Computed values

[HSE06 hybrid DFT] ordered Sn1.5Si1.5N4 (space group C2), +1.5% uniaxial strain along [001], other dimensions held: conduction-band effective mass = 0.28 m0
[GAM] Ti2HfSiO8 (space group Pmmn): conduction-band effective mass = 1.66 m0
[r2SCAN meta-GGA] ScGeNO2 (space group I212121), on the lattice of ScHfNO2: conduction-band effective mass = 0.41 m0
[rVV10] C8H6Te2 (space group P2_1/c) (remark: doubtful): conduction-band effective mass = 1.92 m0
[r2SCAN+rVV10] RuHfI6 (space group P-31m): conduction-band effective mass = 1.03 m0
[r2SCAN meta-GGA] C18H16N2O4 (space group P-1), -3% biaxial strain in the (100) plane, other dimensions held (remark: doubtful): conduction-band effective mass = 3.30 m0
[GGA-PBEsol] Hf3Sr4O10 (space group I4/mmm), at 10 GPa: conduction-band effective mass = 0.46 m0
[r2SCAN meta-GGA] In2AlP2As (space group Cm), on the lattice of In2GaP2As: conduction-band effective mass = 0.11 m0
[GGA-PBEsol] ordered CsHgBrI1.5Cl0.5 (space group Pm), +0.8% uniaxial strain along [001]: conduction-band effective mass = 0.56 m0
[rVV10] SnBrI (space group Pnma), +0.5% biaxial strain in the (001) plane: conduction-band effective mass = 0.41 m0
[AM05] tetragonal TiSnO3 (remark: doubtful): conduction-band effective mass = 0.98 m0
[GGA-PBEsol] Ti4IrRh3As4 (space group P-43m), on the lattice of Hf4IrRh3As4: conduction-band effective mass = 0.66 m0